Relaxed structures from a DFT study of Si on Ga's site at the Ga core of the perfect 60° dislocation in GaAs (F-43m)

They can include metastable forms and reference structures, such as a clean host or a free molecule. Learned potentials proposed many of the starting structures, and made any amorphous part.

The defect in the dipole's cell (As288Ga287Si, charge -1), relaxed in r2SCAN:
576
Lattice="18.9511 -19.7375 -0.8986 22.6495 19.7375 0.508 0 0 16.0337" pbc="T T T"
As 24.788 -0.431 -0.194
Ga 27.033 0.431 -0.214
As 23.008 -3.711 0.019
Ga 18.335 -2.88 0.003
Ga 25.311 -2.861 0.024
Ga 23.175 -6.171 0.144
As 16.099 -3.755 0.087
As 20.653 -16.856 0.203
Ga 23.031 -16.022 0.203
As 23.192 -13.555 0.234
As 25.608 -10.268 0.232
Ga 20.924 -9.452 0.222
As 20.869 -6.994 0.164
As 27.958 -6.906 0.211
Ga 16.265 -6.196 0.223
As 30.335 -3.406 0.194
Ga 16.138 -16.033 0.255
As 16.277 -13.582 0.319
Ga 25.556 -12.759 0.252
Ga 18.579 -12.74 0.261
As 18.621 -10.286 0.264
Ga 27.954 -9.425 0.274
Ga 30.299 -5.96 0.277
Ga 14.066 -9.484 0.382
As 14.011 -7.062 0.388
Ga 11.646 -3.022 0.414
As 11.14 -0.646 0.385
As 11.783 -10.291 0.509
Ga 32.88 -2.709 0.482
Ga 9.474 -6.372 0.619
As 40.45 -0.436 0.648
As 7.161 -7.051 0.725
As 9.472 -3.989 0.742
As 33.609 -0.283 0.664
Ga 35.993 0.442 0.659
As 36.485 2.866 0.811
Ga 5.174 -2.856 0.873
Ga 34.437 7.04 0.949
Ga 1.215 0.444 1.039
Ga 32.095 3.964 0.964
As 5.716 -0.439 1.068
Ga 8.141 0.331 1.066
As 8.826 2.746 1.138
As 32.129 6.354 1.059
Ga 30.301 0.872 1.181
Ga 29.81 10.277 1.167
As 29.835 3.242 1.277
Ga 11.36 3.455 1.269
As 11.316 6.007 1.254
Ga 13.652 6.929 1.332
Ga 27.545 7.099 1.277
As 13.656 9.452 1.278
As 27.511 9.516 1.278
Ga 16.002 10.276 1.348
As 16.065 12.763 1.345
Ga 25.331 13.593 1.342
Ga 25.453 3.732 1.429
As 18.405 6.154 1.417
As 25.306 6.184 1.375
Ga 20.713 6.982 1.417
As 20.669 9.445 1.381
Ga 22.974 10.281 1.359
As 23.028 12.739 1.379
Ga 18.426 13.558 1.39
As 18.628 16.022 1.442
As 25.506 16.045 1.415
As 14.447 -0.544 1.55
As 16.253 2.836 1.473
As 23.209 2.862 1.534
Ga 18.556 3.687 1.508
Ga 21.004 16.865 1.456
Ga 16.675 0.386 1.678
As 21.351 -0.441 1.772
As 28.298 -0.297 1.85
Ga 23.606 0.42 1.769
As 19.515 -3.72 2.03
Ga 21.791 -2.881 1.994
As 26.601 -3.639 2.068
Ga 14.932 -2.931 2.074
Ga 28.929 -2.696 2.109
As 17.21 -16.882 2.248
Ga 19.543 -16.02 2.216
Ga 22.04 -12.731 2.239
As 22.092 -10.266 2.228
Ga 24.422 -9.446 2.226
As 17.414 -7.021 2.227
As 24.387 -6.972 2.164
Ga 19.692 -6.175 2.161
Ga 26.712 -6.116 2.188
As 19.711 -13.562 2.258
Ga 15.16 -12.753 2.336
As 29.118 -10.311 2.296
Ga 17.473 -9.47 2.273
As 31.473 -6.878 2.307
As 15.188 -10.313 2.37
Ga 12.869 -6.269 2.41
Ga 33.852 -6.116 2.44
As 12.75 -3.856 2.398
Ga 10.635 -9.525 2.536
As 34.017 -3.634 2.48
Si 32.426 0.737 2.506
As 10.613 -7.126 2.596
Ga 36.456 -2.862 2.55
As 37.014 -0.438 2.659
Ga 39.383 0.419 2.665
Ga 6.075 -6.209 2.755
Ga 8.464 -3.095 2.789
Ga 35.438 3.74 2.826
As 6.162 -3.776 2.852
As 33.123 2.997 2.919
As 35.513 6.174 2.928
As 2.284 -0.413 3.038
As 9.056 -0.728 3.092
Ga 4.66 0.438 3.072
As 5.21 2.866 3.103
Ga 7.657 3.623 3.137
Ga 30.979 7.108 3.087
As 30.962 9.512 3.148
As 7.762 6.116 3.162
Ga 10.14 6.897 3.236
As 12.67 2.707 3.313
Ga 28.719 3.966 3.273
As 28.684 6.365 3.283
Ga 12.486 10.33 3.26
Ga 26.388 10.318 3.298
As 26.423 12.751 3.334
Ga 13.15 0.235 3.433
Ga 14.99 3.639 3.433
As 14.879 6.126 3.361
As 21.879 6.16 3.431
Ga 17.208 6.969 3.407
Ga 24.16 7.004 3.381
As 17.179 9.447 3.363
As 24.111 9.456 3.359
Ga 19.51 10.263 3.385
As 19.574 12.729 3.393
Ga 21.904 13.564 3.393
Ga 24.438 16.892 3.436
As 19.765 2.858 3.54
As 26.575 2.929 3.469
Ga 22.041 3.703 3.519
As 22.103 16.022 3.45
As 17.893 -0.447 3.733
Ga 20.153 0.41 3.735
As 24.821 -0.415 3.813
Ga 27.049 0.515 3.755
As 23.014 -3.703 4.028
Ga 18.334 -2.882 4.012
Ga 25.319 -2.852 4.029
As 16.098 -3.758 4.096
As 20.652 -16.856 4.212
Ga 23.031 -16.022 4.211
As 23.191 -13.555 4.242
As 25.607 -10.27 4.24
Ga 20.924 -9.451 4.229
As 20.872 -6.991 4.173
As 27.954 -6.911 4.215
Ga 16.263 -6.2 4.231
Ga 23.179 -6.165 4.152
As 30.316 -3.422 4.181
Ga 16.114 -16.038 4.258
As 16.268 -13.584 4.326
Ga 25.555 -12.76 4.26
Ga 18.573 -12.742 4.267
As 18.619 -10.287 4.272
Ga 27.952 -9.429 4.28
Ga 30.294 -5.974 4.277
Ga 14.061 -9.492 4.389
As 14.008 -7.068 4.396
Ga 11.647 -3.022 4.424
Ga 32.836 -2.707 4.437
As 11.143 -0.647 4.394
As 11.779 -10.305 4.514
As 33.402 -0.245 4.512
Ga 9.474 -6.372 4.629
Ga 35.876 0.453 4.62
As 7.162 -7.052 4.735
As 40.449 -0.439 4.658
As 9.473 -3.989 4.752
As 36.446 2.866 4.823
Ga 5.176 -2.857 4.882
Ga 1.215 0.444 5.049
Ga 32.11 3.922 5.001
As 32.127 6.321 5.05
Ga 34.433 7.024 4.958
As 5.721 -0.441 5.076
Ga 8.145 0.33 5.074
As 8.827 2.745 5.146
As 29.862 3.137 5.228
Ga 29.813 10.276 5.178
Ga 11.36 3.454 5.278
As 11.316 6.007 5.262
Ga 13.652 6.929 5.341
Ga 27.544 7.108 5.302
As 13.656 9.451 5.285
As 27.511 9.521 5.296
As 16.064 12.766 5.349
As 18.405 6.153 5.428
As 25.305 6.194 5.392
Ga 20.713 6.98 5.43
As 20.67 9.443 5.392
Ga 16.001 10.277 5.357
Ga 22.975 10.279 5.37
As 23.03 12.736 5.389
Ga 18.426 13.558 5.397
Ga 25.332 13.59 5.356
As 18.626 16.021 5.449
As 25.508 16.042 5.425
As 16.253 2.836 5.483
As 23.202 2.863 5.549
Ga 18.558 3.686 5.519
Ga 25.437 3.745 5.463
Ga 21.002 16.863 5.463
As 14.446 -0.545 5.56
Ga 16.675 0.386 5.69
As 21.36 -0.438 5.781
As 28.249 -0.36 5.821
Ga 23.617 0.423 5.771
As 19.518 -3.716 6.038
Ga 21.795 -2.879 6.003
As 26.602 -3.651 6.078
Ga 14.932 -2.932 6.083
Ga 28.95 -2.761 6.135
Ga 30.233 0.91 6.053
Ga 19.532 -16.022 6.219
Ga 22.037 -12.732 6.246
As 22.091 -10.267 6.236
Ga 24.421 -9.448 6.234
As 17.418 -7.016 6.236
As 24.387 -6.973 6.172
Ga 19.696 -6.171 6.169
Ga 26.714 -6.128 6.197
As 17.192 -16.882 6.25
As 19.705 -13.563 6.264
Ga 15.173 -12.735 6.348
As 29.118 -10.31 6.303
Ga 17.478 -9.462 6.282
As 31.473 -6.874 6.31
As 15.195 -10.3 6.38
Ga 12.868 -6.273 6.418
Ga 33.847 -6.093 6.433
As 12.751 -3.859 6.406
Ga 10.636 -9.533 6.544
As 34.001 -3.597 6.457
Ga 36.444 -2.852 6.547
As 10.612 -7.133 6.604
As 36.942 -0.421 6.627
Ga 39.341 0.423 6.648
Ga 32.547 0.728 6.693
Ga 6.075 -6.211 6.765
Ga 8.463 -3.097 6.799
As 6.161 -3.778 6.862
Ga 35.451 3.782 6.856
As 35.532 6.204 6.945
As 2.293 -0.414 7.041
As 33.163 3.072 6.976
As 9.053 -0.729 7.102
Ga 4.666 0.438 7.077
As 5.213 2.867 7.111
Ga 7.659 3.624 7.144
Ga 30.996 7.087 7.094
As 7.762 6.117 7.17
Ga 10.141 6.898 7.244
As 30.965 9.495 7.152
As 12.669 2.706 7.322
Ga 28.759 3.912 7.27
As 28.708 6.319 7.277
Ga 12.488 10.331 7.267
Ga 26.39 10.311 7.319
As 26.423 12.747 7.349
Ga 13.147 0.234 7.441
Ga 14.989 3.638 7.442
As 14.877 6.125 7.37
As 21.881 6.16 7.444
Ga 17.206 6.967 7.415
Ga 24.161 7.006 7.4
As 17.179 9.445 7.369
As 24.11 9.457 7.373
Ga 19.509 10.263 7.392
As 19.574 12.728 7.398
Ga 21.903 13.562 7.4
Ga 24.439 16.893 7.442
As 26.594 2.915 7.476
Ga 22.043 3.702 7.539
As 22.105 16.02 7.455
As 19.766 2.859 7.553
As 17.9 -0.444 7.742
Ga 20.162 0.411 7.746
As 24.825 -0.429 7.822
Ga 27.05 0.5 7.787
As 23.017 -3.705 8.037
Ga 18.336 -2.88 8.021
Ga 25.326 -2.865 8.045
As 16.1 -3.756 8.105
As 20.649 -16.855 8.213
Ga 23.029 -16.022 8.216
As 23.191 -13.555 8.249
As 25.607 -10.27 8.248
Ga 20.925 -9.451 8.238
As 20.873 -6.99 8.181
As 27.957 -6.913 8.226
Ga 16.264 -6.197 8.24
Ga 23.18 -6.167 8.161
As 30.337 -3.428 8.208
Ga 16.116 -16.038 8.272
As 16.271 -13.584 8.337
Ga 25.555 -12.76 8.267
Ga 18.575 -12.741 8.277
As 18.621 -10.285 8.281
Ga 27.953 -9.431 8.289
Ga 30.3 -5.981 8.289
Ga 14.064 -9.487 8.401
As 14.01 -7.064 8.405
Ga 11.646 -3.025 8.431
As 11.14 -0.65 8.403
As 11.781 -10.298 8.526
Ga 32.882 -2.732 8.478
Ga 9.473 -6.378 8.636
As 40.446 -0.435 8.633
As 7.162 -7.063 8.741
As 33.516 -0.314 8.652
Ga 35.924 0.442 8.666
As 9.472 -3.994 8.759
As 36.454 2.867 8.841
Ga 5.174 -2.856 8.89
Ga 1.212 0.446 9.039
Ga 32.127 3.946 9.034
Ga 34.435 7.031 8.976
As 5.719 -0.439 9.086
Ga 8.142 0.331 9.083
As 32.126 6.34 9.082
As 8.826 2.746 9.155
Ga 29.815 10.263 9.184
As 29.891 3.111 9.259
Ga 11.36 3.455 9.286
As 11.316 6.007 9.27
Ga 13.651 6.93 9.348
Ga 27.57 7.055 9.314
As 13.655 9.453 9.293
As 27.522 9.482 9.301
As 16.06 12.771 9.343
As 18.402 6.155 9.436
As 25.315 6.181 9.4
Ga 20.71 6.983 9.439
As 20.666 9.445 9.401
Ga 16 10.281 9.357
Ga 22.971 10.281 9.381
As 23.027 12.739 9.398
Ga 18.423 13.561 9.399
Ga 25.328 13.598 9.362
As 18.625 16.025 9.442
As 25.505 16.048 9.434
As 16.252 2.836 9.491
Ga 18.555 3.688 9.528
Ga 25.465 3.734 9.488
Ga 21.001 16.866 9.463
As 14.445 -0.544 9.567
As 23.222 2.859 9.559
Ga 16.673 0.386 9.696
As 21.374 -0.436 9.791
As 28.283 -0.353 9.844
Ga 23.638 0.419 9.794
As 19.52 -3.715 10.046
Ga 21.797 -2.879 10.013
As 26.609 -3.651 10.093
Ga 14.931 -2.931 10.091
Ga 30.296 0.883 10.118
Ga 19.542 -16.019 10.227
As 22.093 -10.265 10.245
Ga 24.423 -9.447 10.243
As 17.419 -7.015 10.244
As 24.389 -6.972 10.181
Ga 19.697 -6.17 10.178
Ga 26.717 -6.127 10.208
Ga 28.958 -2.76 10.153
As 17.209 -16.879 10.258
As 19.712 -13.561 10.273
Ga 22.041 -12.73 10.254
As 29.117 -10.312 10.313
Ga 17.48 -9.461 10.291
As 31.474 -6.88 10.325
Ga 15.175 -12.734 10.358
As 15.196 -10.299 10.389
Ga 12.867 -6.271 10.428
Ga 33.856 -6.125 10.448
As 12.75 -3.858 10.415
As 34.032 -3.649 10.478
Ga 10.634 -9.532 10.556
As 10.612 -7.131 10.614
Ga 36.467 -2.864 10.557
As 37.04 -0.441 10.628
Ga 39.399 0.421 10.65
Ga 32.618 0.713 10.742
Ga 6.075 -6.212 10.769
Ga 8.463 -3.097 10.805
As 6.161 -3.779 10.868
Ga 35.45 3.781 10.873
As 2.277 -0.408 11.046
As 33.164 3.076 11.009
As 35.535 6.204 10.958
As 9.053 -0.729 11.109
Ga 4.655 0.439 11.084
As 5.208 2.867 11.117
Ga 30.99 7.096 11.121
Ga 7.656 3.623 11.152
As 7.761 6.116 11.178
As 30.962 9.501 11.167
As 12.668 2.708 11.33
As 28.724 6.27 11.301
Ga 10.139 6.897 11.253
Ga 12.486 10.328 11.277
Ga 26.39 10.313 11.307
As 26.423 12.749 11.346
Ga 13.147 0.235 11.449
Ga 28.815 3.844 11.366
As 14.877 6.128 11.378
As 21.881 6.159 11.447
Ga 17.204 6.974 11.423
Ga 24.164 7 11.406
As 17.174 9.454 11.377
As 24.111 9.453 11.376
Ga 19.506 10.268 11.4
As 19.568 12.735 11.406
Ga 21.898 13.569 11.407
Ga 24.433 16.897 11.45
As 26.616 2.902 11.499
Ga 14.988 3.64 11.45
Ga 22.047 3.701 11.543
As 22.098 16.027 11.462
As 19.768 2.859 11.557
As 17.897 -0.445 11.746
Ga 20.158 0.41 11.747
As 24.856 -0.424 11.841
Ga 27.101 0.49 11.84
As 23.018 -3.704 12.045
Ga 18.334 -2.881 12.028
As 16.099 -3.757 12.112
Ga 25.327 -2.863 12.059
As 20.652 -16.855 12.224
Ga 23.03 -16.022 12.226
Ga 20.927 -9.45 12.247
As 20.873 -6.99 12.189
As 27.959 -6.911 12.237
Ga 16.263 -6.198 12.248
Ga 23.18 -6.166 12.17
As 30.347 -3.421 12.223
Ga 16.128 -16.036 12.279
As 16.279 -13.582 12.344
As 23.192 -13.555 12.258
Ga 25.556 -12.76 12.277
Ga 18.581 -12.74 12.285
As 18.623 -10.284 12.289
As 25.608 -10.269 12.257
Ga 27.954 -9.428 12.299
Ga 30.302 -5.971 12.299
Ga 14.06 -9.49 12.409
As 14.008 -7.066 12.414
Ga 11.646 -3.022 12.44
As 11.14 -0.647 12.411
As 11.778 -10.305 12.536
Ga 32.908 -2.753 12.476
Ga 9.473 -6.373 12.645
As 33.669 -0.376 12.614
Ga 36.019 0.431 12.645
As 7.161 -7.053 12.75
As 40.45 -0.434 12.662
As 9.472 -3.99 12.768
As 36.474 2.867 12.848
Ga 5.172 -2.856 12.896
Ga 34.424 7.022 12.986
As 5.713 -0.439 13.091
Ga 8.139 0.331 13.09
Ga 1.213 0.446 13.059
Ga 32.081 3.918 13.062
As 32.117 6.319 13.097
As 8.824 2.746 13.163
Ga 29.811 10.275 13.193
Ga 11.359 3.455 13.294
As 11.315 6.008 13.279
Ga 27.555 7.087 13.292
As 13.655 9.454 13.304
As 27.514 9.506 13.293
As 29.905 2.959 13.36
As 18.403 6.156 13.441
As 25.314 6.176 13.403
Ga 13.651 6.931 13.358
Ga 20.712 6.983 13.444
As 20.667 9.446 13.405
Ga 16 10.281 13.375
Ga 22.973 10.282 13.384
As 23.026 12.741 13.403
As 16.06 12.77 13.371
Ga 18.423 13.56 13.413
Ga 25.329 13.595 13.366
As 25.504 16.047 13.438
As 16.253 2.837 13.498
Ga 18.556 3.688 13.532
Ga 25.467 3.722 13.5
As 18.628 16.023 13.463
Ga 21.003 16.868 13.478
As 14.446 -0.543 13.575
As 23.217 2.861 13.562
Ga 16.675 0.387 13.703
As 21.361 -0.439 13.789
Ga 23.62 0.419 13.787
As 28.329 -0.341 13.895
Ga 21.793 -2.88 14.019
As 19.517 -3.716 14.054
As 26.602 -3.657 14.102
Ga 14.933 -2.93 14.099
Ga 19.545 -16.021 14.238
As 24.385 -6.977 14.19
Ga 19.696 -6.17 14.185
Ga 26.709 -6.128 14.217
Ga 28.943 -2.736 14.153
As 17.213 -16.881 14.269
As 19.711 -13.563 14.283
Ga 22.04 -12.732 14.264
As 22.091 -10.268 14.254
As 29.118 -10.309 14.323
Ga 17.481 -9.46 14.298
Ga 24.421 -9.45 14.251
As 17.419 -7.014 14.252
As 31.473 -6.871 14.337
Ga 15.18 -12.732 14.362
As 15.198 -10.298 14.397
Ga 12.869 -6.269 14.435
As 12.751 -3.856 14.423
Ga 33.852 -6.107 14.474
As 34.021 -3.619 14.517
Ga 10.635 -9.526 14.561
As 10.613 -7.127 14.621
Ga 36.464 -2.86 14.574
Ga 32.696 0.646 14.596
Ga 30.337 0.769 14.635
As 37.022 -0.437 14.67
Ga 39.387 0.42 14.68
Ga 6.074 -6.209 14.778
Ga 8.463 -3.096 14.814
As 6.16 -3.776 14.876
Ga 35.451 3.784 14.874
As 33.185 3.039 14.995
As 35.543 6.206 14.962
As 9.052 -0.728 15.117
As 2.282 -0.411 15.06
Ga 4.658 0.438 15.095
As 5.21 2.867 15.127
Ga 30.977 7.107 15.117
Ga 7.657 3.624 15.161
As 7.762 6.117 15.187
As 30.963 9.512 15.174
As 12.669 2.708 15.338
Ga 28.774 3.951 15.269
As 28.687 6.351 15.288
Ga 10.14 6.899 15.262
Ga 12.487 10.334 15.287
Ga 26.389 10.313 15.315
As 14.878 6.127 15.386
Ga 17.207 6.969 15.431
Ga 24.164 7.004 15.404
As 17.179 9.447 15.387
As 24.11 9.456 15.381
Ga 19.509 10.266 15.409
As 19.571 12.732 15.416
As 26.422 12.749 15.354
Ga 21.901 13.566 15.416
Ga 13.148 0.236 15.457
As 26.623 2.886 15.496
Ga 14.989 3.639 15.458
Ga 22.042 3.7 15.545
As 21.882 6.16 15.454
As 22.101 16.025 15.474
Ga 24.436 16.895 15.459
As 19.764 2.86 15.563
As 17.898 -0.445 15.755
Ga 20.159 0.411 15.754
